rev-vdW-DF2 predicts that the reaction Hf(CH3O)(MeCp)* → Hf(MeCp)* + CH3O* on Hf/N-terminated HfN(100) (remark: this method missed its lab check) has a forward activation barrier from the adsorbed reactant of 1.70 eV. r2SCAN meta-GGA predicts that a Ga atom (with a share of the trapped electrons; neighbours O at 1.92, 1.94 and 2.04 Å; nearest metal In at 2.76 Å; 1.43 Å from the defect) at an O vacancy with one H 2.8 Å away (charge -1; as H on metal; the missing O was bonded to 3 In and 1 Ga; the metals nearest to the vacant site are Ga at 1.4 Å, In at 2.0 Å, In at 2.5 Å, In at 3.6 Å and Ga at 3.9 Å) in amorphous InGaZnO_x (In/Ga/Zn molar ratio 3/1/1) (remark: a learned potential made the glass; metals trap two of the electrons, and in HSE06 such forms are almost never as stable as charge +1) has a sphere-projected s population difference for the same atom (defective minus defect-free) of 0.14. r2SCAN+rVV10 predicts that the band of the up-and-down vibration of H bonded to three Ru (the higher in wavenumber of 2 such; 3 modes per cell) at the reacting site after the step SiH2* → SiH* + H* (earlier: SiH4 dissociates at its bond to H, then the fragment gives H to the face) on bare Ru(0001) (1.0 nm² cell) (remark: not checked against measurements; one H had left the Si atom beforehand, which the equation doesn't show; the product may have lower forms) has an IR band intensity per simulation cell (electric field along the surface normal) of 1.2 km/mol. PBEsol on HSE06 geometries gives nickel incorporated on the titanium sublattice in tetragonal SrTiO₃ in No. 140 (charge -1, spin 1/2, about C1 symmetry, nucleus: Ti with 6 O at 1.89 to 2.04 Å, 3.89 Å from the atom with the most spin) (remark: not checked against measurements; some of the distortion may be the host's own; the sign means little, as η is near 1) a ⁴⁷Ti QCC of 6.20 MHz. HSE06 on r2SCAN geometries gives α-Ga2O3 (R-3c) with Ti on 6.25% of the Ga sites (2.6×10²¹ cm⁻³) (periodic array of neutral dopants, at the undoped r2SCAN lattice, site symmetry 1, no spin-orbit coupling) (remark: not checked against measurements; another form is close in energy, and other methods may prefer it) a computed majority-channel Ti d gap-level centroid, E − E_VBM of 3.28 eV, a computed minimum energy of the spin-majority Ti d level in the band gap, measured from the valence band maximum of 3.26 eV, a computed top of the majority-spin Ti d impurity band in the band gap, measured from the valence band maximum of 3.29 eV, a filling fraction of the majority-spin Ti d state in the bandgap of 100 % and a titanium share of the majority-spin Ti d band in the band gap of 86 %. r2SCAN+rVV10//rev-vdW-DF2 predicts that SiH2I2 adsorbed on Si-terminated tetragonal MoSi2(112) precovered with 3.6 (Cp) per nm² (1.65 nm² cell) (remark: the same calculation in rev-vdW-DF2 missed its lab check on clean surfaces; the search may have missed a lower arrangement of the layer) has an adsorption energy (negative values indicate binding) of -0.43 eV. ωB97M-V/SMD//B3LYP-D4 gives the aqueous cleavage of the Si-N bond of Si(SiH3)2(NH2)-NHSiH3 (a cluster model of silicon-rich nitride) by F⁻ (3 extra explicit H2O, [etchant] = 1 M, associative pathway) (remark: this method missed its lab check; the change with temperature is unreliable; rough, as its top isn't a saddle; ωB97M-V's Si-N barriers are far below those from measured etch rates) an effective activation Gibbs energy at 80 °C (maximum rise above the lowest preceding minimum, reactants included) of 88.9 kJ/mol and a base-10 logarithm of the per-bond Eyring rate in s⁻¹ at 80 °C and an etchant concentration of 1 mol L⁻¹ of -0.3. HSE06 hybrid DFT gives nitrogen at an interstitial site in monoclinic ZrO₂ in No. 14 (total spin moment of 0 μB in the +1 charge state and 1 μB in the 0 charge state, with a metastable structure in the +1 charge state) (remark: a lower electronic state was found; one charge is never the lowest (negative U); one vibration describes it poorly; such values missed their lab check) a HR factor, q = +1, starting at the q = 0 geometry of 41, an effective mode energy in charge state +1, one-dimensional +1/0 configuration coordinate of 48 meV and an effective mode energy in charge state 0, one-dimensional +1/0 configuration coordinate of 36 meV. B2GP-PLYP-D3(BJ)//ωB97X-D3(BJ) predicts that the gas-phase dissociation Sb(NEtMe)2(OH) → Sb(NEtMe)2 + OH (remark: not checked against measurements) has a dissociation energy at 0 K of 3.65 eV. DFT (PBEsol) gives the band of the Si-H stretch of SiH2 bonded to N and O (the higher in wavenumber of 2 such; one mode per cell) at the reacting site before the step O-SiH2(NEt2)* + H2O → O-SiH2(OH)* + HNEt2 (earlier: SiH2(NEt2)2 binds at O-H and loses NEt2 as HNEt2) on amorphous InGaZnO₄ surface carrying 6.9 × 10¹⁴ OH/cm² (1.2 nm² surface cell) (remark: one small patch, and a learned potential made the glass) a mean bond length ⟨r⟩ of the stretching bonds of 1.499 Å. r2SCAN meta-GGA predicts that a Zn atom (bonded to 4 O at 1.86 to 2.35 Å) in amorphous Ga-Zn oxide (Ga:Zn = 5:1) (defect-free, quenched sample 7) (remark: such values missed their lab check; a learned potential made the glass) has an electric quadrupole interaction constant C_Q(⁶⁷Zn) of 44.7 MHz and an EFG asymmetry parameter η of 0.77. HSE06 on r2SCAN geometries predicts that a Ga atom (bonded to 4 O at 1.83 to 1.91 Å) (the lower in coupling of 2 such) in Ga₂O₃ with an amorphous structure (no defects, quench #6) (remark: such values missed their lab check; a learned potential made the glass) has a C_Q(⁷¹Ga) of 24.9 MHz. DD-r2SCAN predicts that a substitutional arsenic atom paired with a substitutional arsenic atom in Si (net magnetization 0 μB (q = +2), 1 μB (q = +1)) (remark: the pair isn't bound at some charges) has an ε(2+/+) − E_v of 0.46 eV and an E_c − ε(2+/+) of 0.69 eV. r2SCAN+rVV10 gives a free-standing (101) slab of tetragonal (P42/nmc) Hf₀.₅Zr₀.₅O₂ with 6 cation layers (indexed on a 3.6 × 3.6 × 5.2 Å cell, Hf and Zr in alternate planes, bare, doped with 1 Ta for Hf and 1 N for O per 45 Å² cell, dopants in the middle layers) (remark: not checked against measurements; the doped film is only metastable) an ECN_av(Ta) of 4.5, an average bond length around tantalum of 1.965 Å, a ⟨q_Bader⟩ of Ta of 2.85 e, a mean N–cation coordination number of 4, an average bond length around nitrogen of 2.160 Å and a ⟨q_Bader⟩ of N of -1.61 e. r2SCAN meta-GGA predicts that an oxygen-site vacancy paired with fluorine incorporated on the oxygen sublattice in zircon-type HfSiO₄ (charge +3, atom: F with 2 Hf at 2.09 to 2.20 Å and 2 O at 2.40 to 2.53 Å, part of the defect) has a ground-state partial charge on fluorine from Bader analysis of -0.76 e. rev-vdW-DF2//r2SCAN+rVV10 predicts that the removal of one surface atom as TiCl4(g) on initially bare anatase TiO₂(001) surface at an adsorbed HCl coverage of 10.9 nm⁻² (1.28 nm² supercell) (remark: not checked against measurements; a rebuilt layer, which a real surface needn't reach; an upper bound; the starting surface has a lower form) has a minimum removal energy over the sites sampled, any ligands coming from the surface of 0.71 eV. r2SCAN meta-GGA gives InAs in No. 216 ([111] compression with full transverse and shear relaxation) (remark: past the first instability in r2SCAN) a (V − V_0)/V_0 at 20% strain in compression of -9.9 %, a (V − V_0)/V_0 at 22% strain in compression of -10.9 %, a (V − V_0)/V_0 at 24% strain in compression of -12.0 % and a (V − V_0)/V_0 at 26% strain in compression of -12.7 %. LAK on r2SCAN geometries predicts that a Zn atom (bonded to 5 O; 3.00 Å from the defect) at interstitial H (charge +1; as a hydroxyl; nearest metals Ga at 2.4 Å, Ga at 2.4 Å, Ga at 2.8 Å, Zn at 3.0 Å and Ga at 3.1 Å) in amorphous InGaZnO_x (In/Ga/Zn molar ratio 1/4/1) (remark: such values missed their lab check; a learned potential made the glass; the sign means little, as η is near 1) has an electric quadrupole interaction constant C_Q(⁶⁷Zn) of -28.9 MHz. HSE06 on r2SCAN geometries predicts that an O atom (bonded to 4 In; 3.74 Å from the defect) at interstitial H (charge +1; as a hydroxyl; nearest metals Ga at 2.4 Å, Ga at 2.4 Å, Ga at 2.4 Å, In at 2.8 Å and In at 2.9 Å) in amorphous indium gallium oxide with an atomic In:Ga ratio of 2:1 (remark: such values missed their lab check; a learned potential made the glass) has a C_Q(¹⁷O) of -1.72 MHz. rev-vdW-DF2 predicts that a bilayer of GaSe-type GaInS2 (S-Ga-In-S from the bottom) on HfSe2 in AbC CbbC stacking (stacking listed bottom to top, anions in uppercase, layers strained to a common in-plane lattice constant) (remark: not checked against measurements; sensitive to the choice of valence shells) has an energy relative to AbC AccA stacking of 74.18 meV per unit cell and an interlayer spacing d (between the facing atomic planes) of 3.673 Å. DFT-LDA gives layered hexagonal (held flat) Zn0.67Mg0.33O with S on 4.17% of the anion sites (stress-free, one quasi-random Zn32Mg16O46S2 cell) (remark: not checked against measurements) a lattice parameter a of 3.420 Å and a unit-cell parameter c of 4.381 Å. ωB97M-V/SMD//B3LYP-D4 with no outer waters gives TaO(OH)₃(H₂O)₂ + C₆H₉N₃O₂ = TaO(C₆H₈N₃O₂)(OH)₂ + 3 H₂O (aqueous) (ligand, in any protonation state: L-histidinate) (remark: not checked against measurements, and ωB97M-V/SMD's mean absolute error on binding constants is 9.3 log units) a base-10 logarithm of the equilibrium constant at 25 °C of 10.1 and a Δ_rG° at 25 °C of -57.8 kJ/mol. rev-vdW-DF2 gives CH₃CH(CH₃)O on Pt(111) a q_ads (Bader) of -0.32 e, a ΔWF on adsorption, 1.29 nm² per adsorbate of -0.74 eV and a highest unscaled harmonic adsorbate frequency ω_max of 3018 cm-1. r2SCAN meta-GGA predicts that magnesium incorporated on the hafnium sublattice in ferroelectric orthorhombic HfO₂ (total spin moment of 1 μB in the +1 charge state and 0 μB in the 0 charge state, with a metastable structure in the 0 charge state) (remark: the same atoms are lower as another defect; this method missed its lab check) has an ε(+/0) − E_v of 0.23 eV and a donor ionization energy (+/0) of 4.71 eV.